formula; symmetry; method; remark; formation energy per atom [eV per atom]
Be₂HgZnSe₄; P3m1; PBEsol; -; -0.53
SbAu₃; Pmmn; HSE06; -; 0.06
NaBa2SbO; P4/mmm; r2SCAN; -; -1.75
ordered Cd₀.₅Mg₀.₅S; Pmn2₁; r2SCAN+D3(BJ); -; -1.28
Ti₄Mo₄C₃N; I4mm; r2SCAN; -; -0.80
MgCd₂O₃; P3m1; LDA; doubtful: it includes the strain energy of another functional's geometry; -1.70
ZrCuGe; P6̄2m; SCAN+rVV10; doubtful: it includes the strain energy of another functional's geometry; -0.64
InAl₂; R3̄m; RPA@r2SCAN; -; 0.25
K₂CdBrCl₃; Cm; PBEsol; -; -1.59
Mg₃Hg₂Se₃Te₂; Cm; PBEsol; -; -0.70
In₂AlGaN₃As; Pm; HSE06; -; -0.18
BaZnSiGe₂; I4mm; PBEsol; -; -0.35